Calculated properties

- α-cristobalite SiO2(101) with a single-silanol density of 4.9 nm⁻², band of the bend of OH bonded to Si (mixed with the Si-O stretch of OH bonded to Si; one mode per cell) at the reacting site before the step O-HfCl3* + H2Se → O-HfCl2(SeH)* + HCl (earlier: HfCl4 binds at O-H and loses Cl as HCl), in-plane cell area of 1.6 nm²: r2SCAN+rVV10 contribution of the assigned motion to the band 57 %